First-principles data

compound, system, method, remark, "energy of removal at the most favourable site found, using surface ligands where any are needed [eV]"
"I-covered Al(111) at a coverage of 7.3 I atoms/nm², starting from the clean surface", "removal of one surface atom as AlI(g), 0.83 nm² cell", r2SCAN+rVV10, "not checked against measurements; a rebuilt layer, which a real surface needn't reach; an upper bound", 2.43
"F-covered Pd(111) at a coverage of 11.4 F atoms/nm², starting from the clean surface", "removal of one surface atom as Pd(g), 0.79 nm² cell", rev-vdW-DF2//r2SCAN+rVV10, "not checked against measurements; a rebuilt layer, which a real surface needn't reach; an upper bound; its electronic state is in doubt; r2SCAN+rVV10's magnetism here may be an artefact", 4.16
"4H-SiC(0001), with one H on each top Si atom, after adsorbing 3.1 HCl per nm²", "removal of one surface atom as SiCl(g), 0.98 nm² cell", RPBE//r2SCAN+rVV10, "not checked against measurements; a rebuilt layer, which a real surface needn't reach; an upper bound; on the hexagonally stacked one of this polytype's two terraces", 7.28
OH-terminated Si(111) (one OH per top Si) with 2.6 OH per nm² replaced by F, "removal of one surface atom as SiF(g), 1.15 nm² cell", r2SCAN+rVV10, not checked against measurements; an upper bound, 6.16
"SrTiO3(001) (tetragonal, TiO2-terminated), starting from the bare surface, with 5.0 O per square nanometre exchanged for 2 Cl apiece", "removal of one surface atom as TiCl4(g), 1.21 nm² cell", rev-vdW-DF2//r2SCAN+rVV10, "not checked against measurements; a rebuilt layer, which a real surface needn't reach; an upper bound", 2.81
"initially bare ZrN(100) after substitution of 7.2 N per nm², each by 2 O", "removal of one surface atom as Zr(g), 0.84 nm² cell", RPBE//r2SCAN+rVV10, "not checked against measurements; a rebuilt layer, which a real surface needn't reach; an upper bound", 6.82
"F-covered Nb(110) at a coverage of 9.8 F atoms/nm², starting from the clean surface", "removal of one surface atom as Nb(g), 0.92 nm² cell", rev-vdW-DF2//r2SCAN+rVV10, not checked against measurements; an upper bound, 8.80
"rearranged form of amorphous InGaZnO4 with OH, after adsorbing 5.2 HCl per nm²", "removal of one surface atom as GaCl3(g), 1.16 nm² cell", HSE06//r2SCAN+rVV10, "not checked against measurements; a rebuilt layer, which a real surface needn't reach; an upper bound; one patch of a glass that a learned potential made", 3.50
"H-covered Mo(100) at a coverage of 15.2 H atoms/nm², starting from the clean surface", "removal of one surface atom as Mo(g), 0.79 nm² cell", RPBE//r2SCAN+rVV10, not checked against measurements; an upper bound; r2SCAN+rVV10's magnetism here may be an artefact, 6.16
reorganized amorphous Si3N4 surface with NH2 and NH terminations after HF adsorption to a coverage of 3.4 nm⁻², "removal of one surface atom as NH3(g), 1.16 nm² cell", HSE06//r2SCAN+rVV10, "not checked against measurements; a rebuilt layer, which a real surface needn't reach; an upper bound; one patch of a glass that a learned potential made; the starting surface has a lower form", 1.39
"Br-substituted hydroxylated MgO(111) (13.1 bridging OH/nm² before substitution, 9.8 OH/nm² replaced)", "removal of one surface atom as MgBr2(g), 0.92 nm² cell", RPBE//r2SCAN+rVV10, "not checked against measurements; a rebuilt layer, which a real surface needn't reach; an upper bound", 1.01
GaAs(110) (initially clean) + 4.4 HCl(ads) per nm², "removal of one surface atom as GaCl(g), 1.35 nm² cell", HSE06//r2SCAN+rVV10, not checked against measurements; an upper bound, 3.12